r2SCAN-L predicts that LaZrPd6 [P4/mmm] has an electronic density of states near the Fermi level (within about 0.2 eV) of 0.189 states/eV per atom.
r2SCAN+rVV10 predicts that Ag5Pt4Ni [#47] has an electronic density of states near the Fermi level (within about 0.2 eV) of 0.558 states/eV per atom, a spin polarization near E_F of -23.59 % and a largest local spin magnetic moment μ_spin of 0.964 Bohr magnetons.
rev-vdW-DF2 predicts that MgHf2Pt4Zn [R-3m] (+2.4% uniaxial strain along [0001]) has an electronic density of states near the Fermi level (within about 0.2 eV) of 0.501 states/eV per atom.
optPBE-vdW gives LaFe2Ga [#194] an electronic density of states near the Fermi level (within about 0.2 eV) of 0.954 states/eV per atom, a spin polarization near E_F of -28.24 % and a largest local spin magnetic moment μ_spin of 1.518 Bohr magnetons.
rMS-RPBEl gives Cr2Mn3Al [#123] an electronic density of states near the Fermi level (within about 0.2 eV) of 0.479 states/eV per atom.
TPSS gives Rh [Fm-3m] (-1% biaxial strain in the (110) plane) an electronic density of states near the Fermi level (within about 0.2 eV) of 1.288 states/eV per atom, an average electron speed at the Fermi level of 6.156 10⁵ m/s, a strain energy per atom of 5.358 meV per atom and an average in-plane stress (σ_xx + σ_yy)/2 (tensile > 0) of -6.261 GPa.
optB86b-vdW gives TiNiCu4Al2 [#47] (+2% equibiaxial strain in (010)) an electronic density of states near the Fermi level (within about 0.2 eV) of 0.616 states/eV per atom.
DFT (r2SCAN) predicts that YB6 [#221] (+2% equibiaxial strain in (110)) has an electronic density of states near the Fermi level (within about 0.2 eV) of 0.121 states/eV per atom, a strain energy per atom of 7.401 meV per atom and an average in-plane stress (σ_xx + σ_yy)/2 (tensile > 0) of 6.056 GPa.
hybrid DFT (HSE06) gives Pd2Pt6Zr [Imm2] an electronic density of states near the Fermi level (within about 0.2 eV) of 0.652 states/eV per atom.
DFT (LDA) gives Ca2MgPt4Al3 [#115] an electronic density of states near the Fermi level (within about 0.2 eV) of 0.472 states/eV per atom.
DFT (r2SCAN) gives Ba4RhP [C2/m] (-0.8% biaxial strain in the (001) plane) an electronic density of states near the Fermi level (within about 0.2 eV) of 0.626 states/eV per atom, a strain energy per atom of 0.648 meV per atom and an average in-plane stress (σ_xx + σ_yy)/2 (tensile > 0) of -0.176 GPa.
DFT (r2SCAN) predicts that Ti2TaMoRh2 [P4mm] has an electronic density of states near the Fermi level (within about 0.2 eV) of 0.929 states/eV per atom.
rev-vdW-DF2 gives VTaCSe2 [P3m1] an electronic density of states near the Fermi level (within about 0.2 eV) of 0.235 states/eV per atom.
DFT (LDA) predicts that MoCr4Al [#216] (-0.75% [110] uniaxial strain) has an electronic density of states near the Fermi level (within about 0.2 eV) of 0.649 states/eV per atom.
DFT (r2SCAN) gives AlB2-type HfB2 [P6/mmm] (+3% uniaxial strain along [1-100], other dimensions held) an electronic density of states near the Fermi level (within about 0.2 eV) of 0.104 states/eV per atom, a strain energy per atom of 16.12 meV per atom and a σ_uniaxial (tensile > 0) of 16.93 GPa.
DFT (PBEsol) gives CoAuSn [#139] (under 6 GPa pressure) an electronic density of states near the Fermi level (within about 0.2 eV) of 0.798 states/eV per atom.